Computed values

Crystal	Symmetry	Functional	Remark	Formation energy [eV/atom]
SrLi$_{2}$K$_{2}$P$_{2}$	#166	rSCAN	doubtful: it includes the strain energy of another functional's geometry	-0.72
Ti$_{2}$LiC	#166	MS0	doubtful: it includes the strain energy of another functional's geometry	-0.35
K2AlF6	P-3m1	LAK	doubtful: it includes the strain energy of another functional's geometry	-3.16
Y$_{2}$Ba$_{2}$S$_{5}$	#46	BLYP	doubtful: it includes the strain energy of another functional's geometry	-2.34